Simulation summary

crystal, space group, functional, net spin moment [Bohr magnetons per atom]
NaInSn3Ge2, P21212, r²SCAN, 0.00
Cs2NaInAs2, Ibam, r²SCAN+rVV10, 0.00